compound; space group; method; formation energy [eV per atom]; experiment
Lu2FeAl3; R-3m, #166; DFT-r2SCAN; -0.43; -
Ba(SCN)2; C2/c, #15; DFT-r2SCAN; -0.59; -
Fe2P-type Pd2Si; -; revTPSS; -0.77; formation enthalpy -240 kJ/mol (298 K)
Lu8Y7FeO16(O2)8; Cm; DFT-r2SCAN; -3.07; -
Rb24La7TiSb16O48; C2/m, #12; DFT-r2SCAN; -2.11; -
ordered Ba1.875Sr0.125TeO5; P1, #1; r2SCANh; -2.26; -
Ba3Ga4O9; P-1, #2; DFT-r2SCAN; -2.53; -
K2CuAs; Cmcm, #63; DFT-r2SCAN; -0.46; -